r2SCAN meta-GGA run on Sr2CaSbBO3 [P63/m] finished: ρ = 4.06 g/cc, energy above the lowest-energy combination of other phases = 17 meV/atom, crystal binding energy relative to isolated atoms = 5.44 eV/atom
r2SCAN meta-GGA run on Ca3Zn3Te2O12 garnet finished: ρ = 5.10 g/cc, energy above the lowest-energy combination of other phases = -59 meV/atom, crystal binding energy relative to isolated atoms = 4.57 eV/atom